DFT results

Within PBE+D3(BJ), 1T-titanium(IV) selenide in P$\bar{3}$m1 (-0.75% biaxial strain in the (0001) plane) is found to have a cell length a of 3.455 Å, a unit-cell parameter c of 5.881 Å, a ρ$_{calc}$ of 5.620 g/cc, a mean nearest-neighbour distance of 2.536 Å, a min. Ti–1NN distance of 2.536 Å and a maximum distance from Ti to its first-shell neighbors of 2.536 Å. Experiment gives unstrained TiSe2 (CdI2 type (C6), P-3m1) a = 3.54, c = 5.99 Å. Experiment gives unstrained TiSe2 (hexagonal, P-3m1) a density of 5.26 g/cm³.
Within GW (G0W0@PBE), Al4TeSeS2 in P3m1 (on the lattice of Ga4TeSeS2) is found to have a calculated minimum direct band gap of 2.372 eV.